{"formula": "TiN", "sg": "#225", "case": "gold diffusing by the vacancy mechanism, N-site substitutional–vacancy pair, vacancy also on the N site", "xc": "optB86b-vdW on r²SCAN geometries", "remark": "not checked against measurements", "solute–vacancy binding energy (positive = attractive) [eV]": 0.04}
{"formula": "NiAl", "sg": "#221", "case": "gold diffusing by the vacancy mechanism, Ni-site substitutional–vacancy pair, vacancy also on the Ni site", "xc": "RPBE on r²SCAN geometries", "remark": "not checked against measurements", "solute–vacancy binding energy (positive = attractive) [eV]": 0.08}
{"formula": "RuAl", "sg": "Pm-3m", "case": "Ni migration by the vacancy mechanism, on Al's site, paired with a vacancy of Al", "xc": "PBEsol on r²SCAN geometries", "remark": "not checked against measurements; a lower, disordered structure isn't counted; the vacancy wasn't relaxed in its final electronic state", "solute–vacancy binding energy (positive = attractive) [eV]": 0.18}
{"formula": "TaC", "sg": "#225", "case": "aluminum diffusing by the vacancy mechanism, C-site substitutional–vacancy pair, vacancy also on the C site", "xc": "RPBE on r²SCAN geometries", "remark": "not checked against measurements", "solute–vacancy binding energy (positive = attractive) [eV]": 0.13}
{"formula": "MoSi2", "sg": "I4/mmm", "case": "Ru migration by the vacancy mechanism, on Mo's site, paired with a vacancy of Mo", "xc": "DFT-r2SCAN", "remark": "not checked against measurements; may not be converged with the cell's size", "solute–vacancy binding energy (positive = attractive) [eV]": 0.22}